hafnium molybdenum nitride (HfMoN2) (P-6m2, #187) by PET-OMAD-S (machine-learned potential) => second-order elastic constant C44 129.4 GPa, isotropic Poisson ratio (VRH) 0.311, longitudinal sound speed in the polycrystalline material 6.132 km/s, transverse wave speed c_T in a polycrystalline solid 3.211 km/s, Θ_D (elastic) 487.9 K
ordered InSe0.5S0.5 (R3m, #160) by PET-OMat-S+D3(BJ) (machine-learned potential) => second-order elastic constant C44 7.86 GPa
Pd-Ni-Au-Sn compound PdNiAu2Sn4 (P-3m1, #164) by MACE-MPA-0 (machine-learned potential) => second-order elastic constant C44 34.17 GPa, isotropic Poisson ratio (VRH) 0.355, longitudinal sound speed in the polycrystalline material 3.479 km/s, transverse wave speed c_T in a polycrystalline solid 1.651 km/s, Θ_D (elastic) 199.6 K
AuAl2 (Fm-3m), on the lattice of AuGa2 by DFT-PBE => second-order elastic constant C44 45.09 GPa